Calculated properties

cubic scandium(III) oxide (Ia-3), complex of substitutional N on the O site and substitutional Zr on the Sc site, charge -2, on the Sc site with 6 O at 2.08 to 2.16 Å, atom: Sc with 5 O at 2.09 to 2.18 Å and 1 N at 2.10 Å, 2.1 Å from the defect | r2SCAN | ground-state partial charge on scandium from Bader analysis 2.02 e
cubic rhodium aluminide (RhAl) (Pm-3m), vacancy-assisted Sc migration, substituting for Al, as a complex with a vacant Al site | r2SCAN | Q_B(Sc, TS) from Bader charge analysis 1.55 e | m_Sc at the TS 0 μ_B | saddle-point relaxation volume 5.1 Å^3 | minimum Sc-Rh distance at the transition state 2.39 Å